Compound	Symmetry	System	Method	Remark	Result
ZrS3	P21/m	Cl on S's site, site 2e at 0.74 0.25 0.45, in the growth that favours it most	r2SCAN+rVV10 with HSE06 band edges	-	formation energy with Fermi level at valence band top (charge +1) -0.53 eV; formation energy with Fermi level at valence band top (charge 0) 1.33 eV
L12 FeNi3	Pm-3m	dilute Ba solute	DFT (r2SCAN)	it replaces Fe	heat of solution at saturation 4.53 eV; change of volume 17.8 Å³ per solute atom
Ca3Pt2Ga2	Pbcm	Ga and Pt on each other's sites, charge: 0	DFT (r2SCAN)	-	energy to exchange two nearby atoms 0.77 eV
Nb0.75Hf0.25B2	P6/mmm	random alloy	DFT (r2SCAN)	-	volume 9.4 Å³ per atom
TiCrAs2	P-3m1	(10-10) surface, ending in As over Cr	DFT (r2SCAN)	-	outer atoms move out from slab middle (As) 0.03 Å
tetragonal SnO	-	diffusion of interstitial chlorine, q=+1	DFT (r2SCAN)	this method missed its lab check	migration barrier (within the (0 0 1) plane) 1.03 eV
TiGeTe4	Cmc21	-	r2SCAN+rVV10	-	exfoliation energy 23.0 meV/Å²; exfoliation energy 81 meV/atom; layer ionisation energy 4.79 eV; layer electron affinity 4.15 eV
dolomite-type MgSn(BO3)2	-	N_O center	hybrid DFT (HSE06)	-	transition level above valence band (0/-1) 3.23 eV; transition level below conduction band (0/-1) 2.61 eV
baddeleyite (ZrO2)	-	(Sc_Zr + N_O) complex	hybrid DFT (HSE06)	-	metastable transition level above valence band (-1/-2) 1.88 eV; metastable transition level below conduction band (-1/-2) 3.33 eV
polar orthorhombic HfO2	-	vacancy-mediated scandium diffusion on the hafnium sublattice, q=-5	hybrid DFT (HSE06)	The guest and the vacancy have formal charges of one sign, so they may repel, and be kept together only by the definition; The r2SCAN search in 96 sites also met a path whose top is at only about 2.2 eV; this method missed its lab check	migration barrier (along [0 0 1]) 2.75 eV
Ca5Se4S (001)	Immm	terminated by a half layer of CaSe over CaS, from the bulk band edges	r2SCAN+rVV10	-	electron affinity 2.57 eV
BaSn(PO4)2	C2/m	interstitial H	r2SCAN with HSE06 band edges	-	emission width at 300 K (hole capture at charge -1) 0.82 eV
α-AlF3	R-3c	O on F's site	hybrid DFT (HSE06)	-	zero phonon line (electron capture at charge 0) 5.33 eV; relaxation energy (electron capture at charge 0) 2.07 eV; mean phonon energy (electron capture at charge 0) 71 meV; lower bound on the Huang Rhys factor (electron capture at charge 0) 29.0; classical barrier to nonradiative capture (electron capture at charge 0) 1.28 eV; emission peak if radiative (electron capture at charge 0) 3.26 eV
Pb4O(BO3)(PO4)	P21/c	Cl_O center, Wyckoff site 4e at 0.21, 0.72, 0.16, growth conditions giving the lowest defect formation energy	r2SCAN with HSE06 band edges	further charges may be stable	formation energy with Fermi level in mid gap 1.21 eV
α-MoB	-	dilute Si solute	DFT (r2SCAN)	it replaces B	heat of solution at saturation 1.66 eV; change of volume 7.6 Å³ per solute atom
2H-MoS2	P63/mmc	interstitial Al, in the growth that favours it most	r2SCAN+rVV10 with HSE06 band edges	further charges may be stable	formation energy with Fermi level at valence band top (charge +3) 1.24 eV; formation energy with Fermi level at valence band top (charge +2) 1.38 eV; formation energy with Fermi level at valence band top (charge +1) 1.83 eV; formation energy with Fermi level at valence band top (charge 0) 3.21 eV